Simulation summary

formula, space group, case, experiment, functional, remark, result
Ir₃Sn₄, No. 166, -, -, PET-OMAD-S (machine-learned potential), -, Hill-averaged shear modulus GH 48.96 GPa; E_Hill 131.9 GPa; C11 183.8 GPa; C12 128.1 GPa; C13 107.9 GPa; C33 239.6 GPa
Hf₂BN, No. 63, "(001) facet, 9.5 Å film", -, r2SCAN, -, mean nearest-neighbour (NN) spacing 2.076 Å; vertical distance between the film's topmost and bottommost nuclei 8.101 Å; minimum interatomic distance 1.782 Å
hafnium triselenide, No. 11, "ruthenium replacing selenium (site 3 of 3), 1 in 24", -, SevenNet-0 (machine-learned potential), doubtful: it includes the strain energy of another functional's geometry, substitution energy 3.0 eV
theta-tantalum nitride, No. 187, -, -, optB88-vdW, -, N(E) within ~0.2 eV of EF 0.031 states/eV per atom
Ba₂Y₄Se₅S, No. 12, -, -, r2SCAN, -, V/N 27 Å^3/atom
CaFAt, P4/nmm, "sheet, 2 layers", -, HSE06+D3, -, E_vac − E_CBM 2.3 eV
Si₄C, No. 5, "phosphorus replacing silicon (site 4 of 5), 1 in 32", "Si0.8C0.2 (alloy, amorphous): band gap 2.0 eV (film, plasma-deposited from SiH4 and C2H4)", MN12-L, -, theoretical largest Eg near the Fermi energy 0.855 eV; theoretical highest occupied to lowest unoccupied eigenvalue gap 0.000 eV
RhPt₄, No. 166, "(101̄1) facet, 7.1 Å film", -, PBEsol, -, N(E) within ~0.2 eV of EF 1.719 states/eV per atom
hafnium monosulfide, No. 109, -, -, r²SCAN+D3(BJ), doubtful: the gap is so narrow that the bands may be crossed or inverted, theoretical energy gap 0.1 eV
CrFe3Sb4, P-3m1, "In substituting for Sb (next to 3 Cr and 3 Fe), 1 in 16", -, r2SCAN, "doubtful: the run may have ended in a false, metastable or unconverged electronic or spin state", N(E) within ~0.4 eV of EF 0.642 states/eV per atom; spin polarisation of the electronic states near the Fermi level -14.32 %; net μ_spin per cell 30.52 Bohr magnetons; largest atomic spin magnetic moment 3.324 Bohr magnetons
YNb₂Ru₃, No. 123, "(110) facet, 4.4 Å film", -, r²SCAN+SOC, -, work function 4.0 eV
Sc₂BiSbTe₆, No. 6, "two-dimensional structure, 2 layers", -, r²SCAN+D3(BJ), -, mean nearest-neighbour (NN) spacing 2.934 Å; vertical height h between the lowest and highest atoms 17.55 Å; avg. interlayer spacing 10.38 Å
Pb₅Zn₅Se₈Te₂, No. 1, "sulfur replacing selenium (site 8 of 8), 1 in 16", -, r2SCAN, -, a-axis lattice constant 4.115 Å; lattice parameter b 10.21 Å; c-axis lattice parameter 15.38 Å; average nearest-neighbor distance at the 2-coordinate dopant site 2.311 Å; relative change in volume per atom -0.497 %
thallium triiodide, No. 62, "(001) facet, 4.8 Å film", -, PET-MAD-S 1.6 (machine-learned potential), -, surface formation energy 0.1 J m-2
Cu3Au-type PtCu₃, -, "magnesium replacing platinum, 1 in 8", -, r²SCAN+SOC, -, substitution energy 0.2 eV
Ta5Ru, Cmmm, "(010) surface, 6.8 Å film", -, PBEsol+DMFT, -, largest long-lived d-shell local moment in the paramagnetic state 0.112 Bohr magnetons; maximum instantaneous local moment of a d shell 1.525 Bohr magnetons; effective mass enhancement 1.032
ZnO, I4/m, "(110) surface, 11.6 Å film", -, WC, doubtful: it includes the strain energy of another functional's geometry, surface formation energy 0.6 J m-2
Pt₃In₄, No. 166, "gallium replacing indium (7-fold site), 1 in 16", -, HSE06, -, N(E) within ~0.4 eV of EF 0.332 states/eV per atom
Sr2Zn5Ge3, Cmm2, "Li substituting for Zn (next to 1 Ge and 4 Zn), 1 in 15", -, PBEsol, -, substitution energy 0.3 eV
Ca2AsI, R-3m, "neutral Ca vacancy, 28-atom cell", -, HSE06, -, theoretical largest Eg near the Fermi energy 1.474 eV; theoretical highest occupied to lowest unoccupied eigenvalue gap 0.767 eV; net μ_spin per cell 2 Bohr magnetons; largest atomic spin magnetic moment 0.390 Bohr magnetons
MnFeSi₂, No. 123, -, -, rSCAN, "doubtful: a missing or small moment may come from starting with too little spin, or none", N(E) within ~0.4 eV of EF 0.702 states/eV per atom
In₄Ga₃Sb₇, No. 119, "germanium replacing gallium (site 2 of 2), 1 in 6", -, PET-MAD-S 1.6 (machine-learned potential), -, substitution energy 0.9 eV
ScNi, No. 221, "(110) facet, 4.4 Å film", -, HSE06, -, work function 3.1 eV
MgTlF₃ fluoroperovskite, -, "neutral interstitial copper atom, 40-atom cell", -, HLE16, -, theoretical largest Eg near the Fermi energy 2.904 eV; theoretical highest occupied to lowest unoccupied eigenvalue gap 0.000 eV